According to r²SCAN, tetragonal Be<sub>2</sub>CaN<sub>2</sub> in I4/mcm has a calculated density of 2.73 g cm⁻³, an E<sub>hull</sub> (compound itself excluded from the hull) of -92 meV atom⁻¹ and a cohesive energy of 5.13 eV/atom.